a free-standing (100) film of 6 cation layers cut from rutile (P42/mnm) TiO2, bare | r2SCAN+rVV10 (remark: not checked against measurements) | magnitude of the in-plane cation–anion polar displacement at the film center: 0.093 Å | absolute out-of-plane polar displacement of the cations with respect to the anions at mid-film: 0.000 Å
unsupported (112) nanosheet comprising 8 cationic layers of t-HfO₂ (P42/nmc), NH₃ adsorbed on both surfaces at 1 per 36 Å² each, indexed to lattice parameters 3.6, 3.6 and 5.2 Å | r2SCAN+rVV10 (remark: not checked against measurements; it may have no barrier to the lower form; only metastable) | magnitude of the in-plane cation–anion polar displacement at the film center: 0.021 Å | absolute out-of-plane polar displacement of the cations with respect to the anions at mid-film: 0.006 Å
substrate-free Hf₀.₅Zr₀.₅O₂ film 4 cation layers thick, cut parallel to the (100) plane of the antipolar Pbca crystal, indices defined for lattice constants 10.0, 5.2, 5.1 Å, hafnium and zirconium occupying alternate planes, nothing adsorbed | r2SCAN+rVV10 (remark: not checked against measurements) | magnitude of the in-plane cation–anion polar displacement at the film center: 0.027 Å | absolute out-of-plane polar displacement of the cations with respect to the anions at mid-film: 0.000 Å
substrate-free ZrO₂ film 5 cation layers thick, cut parallel to the (011) plane of the antipolar Pbca crystal, 10.1 x 5.3 x 5.1 Å reference cell for hkl, uncovered surfaces | r2SCAN+rVV10 (remark: not checked against measurements) | magnitude of the in-plane cation–anion polar displacement at the film center: 0.042 Å | absolute out-of-plane polar displacement of the cations with respect to the anions at mid-film: 0.000 Å